Simulation summary

rhombohedral Cr2CoNiSb2 (R3m), neutral Vac(Co) center, supercell size: 24 atoms, reference: pure elements / PBEsol / defect formation energy: 0.83 eV
trigonal TaWSSe3 (P3m1), neutral Cu(i) center, supercell size: 24 atoms, reference: pure elements / PET-OMAD-S (machine-learned potential) (remark: doubtful: it includes the strain energy of another functional's geometry) / defect formation energy: 0.75 eV